{"formula": "monoclinic zirconium trichloride", "sg": "C2/m", "xc": "HSE06", "theoretical lowest direct bandgap [eV]": 1.46}